[r2SCAN+rVV10] Pd_2 on F-terminated TiN(111), F filling every site of the next N layer, lowest form found, unreacted with the surface (remark: this method missed its lab check; rests on an intact structure that is metastable against reacting with the surface; this method wrongly makes the bulk metal magnetic; an idealized termination): formation energy per atom relative to the bulk metal = 3.41 eV